According to DFT (LDA), IrRu in #187 has an average DOS within approximately ±0.4 eV of the Fermi level of 0.924 states/eV per atom.

At the DFT (PBE) level, Al2GaSc2InN6 in #8 shows a volume per atom of 12.9 Å³ per atom.